Calculated properties

| compound | case | theory | remark | result |
|---|---|---|---|---|
| Rh(cyclo[CCH₂CH₂CHCHCH₂CH₂CH])(a) → Rh(a) + cyclo[CCH₂CH₂CHCHCH₂CH₂CH](a) on the Rh(211) facet precovered by O at 15.0 per nm² | 1.07 nm² surface supercell | harmonic transition-state theory on optB88-vdW//rev-vdW-DF2 | the same calculation in rev-vdW-DF2 missed its lab check on clean surfaces' barriers; the surface itself rearranges; the search may have missed a lower arrangement of the layer; a lower path may have been missed; only an estimate, as no saddle converged | 200 °C forward rate constant, log10(k/s⁻¹) -0.3; 300 °C forward rate constant, log10(k/s⁻¹) 2.1; 400 °C forward rate constant, log10(k/s⁻¹) 3.8 |
| amorphous phase of In-Ga-Zn-O with 2:1:3 cation stoichiometry | O atom (bonded to 1 In, 1 Ga and 1 Zn at 1.83 to 2.14 Å), defect-free quenched configuration #4 | r2SCAN with semicore states | such values missed their lab check; a learned potential made the glass; the sign means little, as η is near 1 | ¹⁷O NMR quadrupolar coupling parameter C_Q 3.98 MHz |
| m-ZrO₂ | Y_{Zr}-C_{O} complex, charge 0, spin 1/2, on the O site with 3 Zr at a mean 2.09 Å, about C1 symmetry, nucleus: Y with 6 O at 2.17 to 2.36 Å and 1 C at 2.87 Å, part of the defect, 2.87 Å from the atom with the most spin | HSE06 | the isotropic part lacks core polarization | smallest-magnitude principal component of A(⁸⁹Y) 1.21 MHz; intermediate-magnitude principal component of A(⁸⁹Y) 1.63 MHz; largest-magnitude principal value of the ⁸⁹Y hyperfine tensor 1.94 MHz |
| Hf substituted for one Ti atom 2.2 Å below the TiN(100) surface | - | r2SCAN+rVV10 on rescaled rev-vdW-DF2 geometries | the same calculation in rev-vdW-DF2 missed its lab check on pure metals | formation energy of substitutional Hf on the Ti site (referenced to the elemental solids) 0.46 eV; segregation energy E_seg with respect to the same type of site at a depth of 4.2 Å (negative if this site is favoured) 0.25 eV |